According to r²SCAN+rVV10, the reaction As-Se + H2O → As-OH + H-Se of one molecule with one As-Se bond in a-As2Se3 (precursor state, intact molecule beside a representative 2.5 Å bond in a 88° As–Se–As bridge, target As bound to 3 Se, departing Se to 2 As) (remark: a learned potential made the glass) has a Bader atomic charge Q of the attacked arsenic centre of 0.59 e, a leaving Se Bader charge of -0.36 e, a Bader charge on the O atom of the molecule of -1.28 e and a net atomic charge of the transferred H from Bader analysis of 0.61 e.